DFT results

Calculations on an O atom (bonded to 1 In, 1 Ga and 1 Zn; to 1 In, 2 Ga and 1 Zn without the defect; 2.76 Å from the defect) at an O vacancy (charge +2; the missing O was bonded to 1 In and 2 Zn; nearest metals Zn at 1.9 Å, Zn at 2.2 Å, Zn at 2.6 Å, In at 3.0 Å and In at 3.4 Å) in amorphous InGaZnO_x (In/Ga/Zn molar ratio 1/1/4) with HSE06 on r²SCAN geometries (remark: such values missed their lab check; a learned potential made the glass) yield a ¹⁷O NMR quadrupolar coupling parameter C_Q of 4.98 MHz. With r²SCAN with semicore states, we obtain for an O atom (bonded to 2 In, 1 Ga and 1 Zn at 1.97 to 2.40 Å) in amorphous InGaZnO_x (In/Ga/Zn molar ratio 2/1/2) (defect-free, quenched sample 5) (remark: such values missed their lab check; a learned potential made the glass) a ¹⁷O NMR quadrupolar coupling parameter C_Q of 2.47 MHz. With LAK on r²SCAN geometries, we obtain for an O atom (bonded to 2 In and 2 Ga; to 2 In and 1 Ga without the defect; 3.33 Å from the defect) at interstitial H (charge -1; as H on metal; nearest metals In at 1.7 Å, Ga at 2.6 Å, In at 2.8 Å, In at 3.0 Å and In at 3.4 Å) in amorphous In-Ga oxide (In:Ga = 2:1) (remark: such values missed their lab check; a learned potential made the glass; usually not the lowest form at this charge; includes a lasting rearrangement of the glass) a ¹⁷O NMR quadrupolar coupling parameter C_Q of 1.84 MHz. With LAK on r²SCAN geometries, we obtain for an O atom (bonded to 3 In; 1.70 Å from the defect) at interstitial H (charge -1; as a hydroxyl; nearest metals In at 2.6 Å, In at 2.6 Å, In at 3.0 Å, In at 3.0 Å and Ga at 3.2 Å) in amorphous In-Ga-O with In:Ga = 3:1 (remark: such values missed their lab check; a learned potential made the glass; it may ionize in a larger cell; metals trap two of the electrons, and in HSE06 such forms are almost never as stable as charge +1; includes a lasting rearrangement of the glass) a ¹⁷O NMR quadrupolar coupling parameter C_Q of 3.15 MHz. Calculations on an O atom (bonded to 2 Ga and 1 Zn; 3.50 Å from the defect) at an O vacancy (charge +2; the missing O was bonded to 4 Zn; nearest metals Zn at 1.8 Å, Zn at 2.1 Å, Zn at 2.4 Å, Zn at 2.5 Å and Ga at 3.0 Å) in amorphous Ga-Zn-O with Ga:Zn = 1:1 with DFT-r2SCAN (remark: such values missed their lab check; a learned potential made the glass) yield a ¹⁷O NMR quadrupolar coupling parameter C_Q of 4.53 MHz and a quadrupole asymmetry parameter η of 0.70. With LAK on r²SCAN geometries, we obtain for an O atom (bonded to 4 In at 2.13 to 2.31 Å) in amorphous InGaZnO_x (In/Ga/Zn molar ratio 3/1/1) (defect-free, quenched sample 8) (remark: such values missed their lab check; a learned potential made the glass) a ¹⁷O NMR quadrupolar coupling parameter C_Q of -2.76 MHz. Calculations on an O atom (bonded to 4 Zn; 3.08 Å from the defect) at an O vacancy holding two H (charge +2; as one H on metal and a hydroxyl; the missing O was bonded to 1 In and 2 Zn; nearest metals Zn at 1.9 Å, Zn at 2.0 Å, In at 2.2 Å, Zn at 2.7 Å and Zn at 3.1 Å) in amorphous InGaZnO_x (In/Ga/Zn molar ratio 5/1/6) with LAK on r²SCAN geometries (remark: such values missed their lab check; a learned potential made the glass) yield a ¹⁷O NMR quadrupolar coupling parameter C_Q of -2.02 MHz. Calculations on an O atom (bonded to 1 In, 1 Ga and 1 Zn; 3.15 Å from the defect) at an O vacancy holding one H (charge +1; as H on metal; the missing O was bonded to 2 In and 1 Ga; nearest metals Ga at 1.7 Å, In at 2.2 Å, In at 2.3 Å, Ga at 3.0 Å and Zn at 3.1 Å) in amorphous InGaZnO4 of low density (4.75 g/cm³) with HSE06 on r²SCAN geometries (remark: such values missed their lab check; a learned potential made the glass) yield a ¹⁷O NMR quadrupolar coupling parameter C_Q of 5.89 MHz.